Computed values

crystal	space group	theory	hole density of states mass [m_e]	effective density of valence states at 300 K [per cm³]	distance to the next valence band [eV]
Nd(HSeO3)(SeO3)·2H2O	P212121	r²SCAN+rVV10	8.8	6.6e+20	0.00
LiTl₂CuS₂	Ibam	r²SCAN+rVV10	1.2	3.4e+19	0.23
Bi4Te3Se3	Cm	r²SCAN+rVV10	0.23	2.9e+18	0.65
LuO(NO₃)	Aem2	r²SCAN+rVV10	4.1	2.1e+20	0.10